Compound & Symmetry & System & Theory & Result \\
\hline
Tl2HgSiSe4 & I-42m, No. 121 & -1.5% biaxial strain in the (100) plane & PET-OMat-S (machine-learned potential) & E_strained − E_unstrained 2.119 meV per atom; mean in-plane stress σ∥ (positive = tensile) -0.797 GPa \\
BaCrNiAs2 & I-4m2 & at 16 GPa & DFT-r2SCAN & ΔV/V -15.52 % \\